DFT results

Mn2Cu2In3 (Pnma, No. 62), (101) face / r2SCAN / WF 4.30 eV
MgPd2Ga (I4/mmm, No. 139), (114) face, slab: large / the study of adsorption in BEEF-vdW (on RPBE's structures) / BEEF-vdW ensemble uncertainty in the H adsorption energy 0.09 eV / Bayesian error estimate for the CO adsorption energy (BEEF-vdW) 0.13 eV / BEEF-vdW error estimate for the adsorption energy of H relative to that of CO 0.07 eV